Q: What does PBEsol+SOC give for Fe3Pd5 (space group Cmmm) (no spin) (remark: doubtful: it includes the strain energy of another functional's geometry)?
A: The energy relative to the ferromagnetic start is 834.4 meV per Fe atom.

Task: estimate the CAM-B3LYP result for CdO (space group P6_3mc, No. 186).
Answer: onset of strong absorption (10 per μm) 3.999 eV, reflectance at 589 nm 10.37 %, refractive index at 589 nm 1.950, extinction coefficient at 589 nm 0.000, refractive index at 193 nm 1.726 and extinction coefficient at 193 nm 0.569
As measured, CdO (monteponite (halite type), Fm-3m) has a refractive index of 2.49 (at 589 nm).

Task: estimate the hybrid DFT (HSE06) result for rock salt ScSe (under biaxial strain of -4.5% in the (111) plane, other dimensions fixed).
Answer: computed band gap 0.00 eV

Task: estimate the PET-OMAD-S (machine-learned potential) result for MgCd2Hg2Se5 (space group C2/m).
Answer: volume 22.2 Å³ per atom

Q: What does MACE-MPA-0 (machine-learned potential) give for Ni4CoPd (space group Pmmm, No. 47)?
A: The lowest optical phonon at the zone centre (negative if imaginary) is 100.2 cm⁻¹.

Task: estimate the r²SCAN+SOC result for HfZr4Zn5 (space group P4/mmm).
Answer: computed band gap 0.00 eV

Q: What does DFT (r2SCAN) give for PtNi2Si (space group I-4m2)?
A: The volume is 11.9 Å³ per atom.

Task: estimate the DFT (r2SCAN) result for SnPtCa (space group P2_13, No. 198).
Answer: density 7.460 g/cm³, mean distance to the nearest neighbour 2.738 Å, lattice constant a 6.805 Å and mean distance from the Ca site to its 4 nearest neighbours 3.070 Å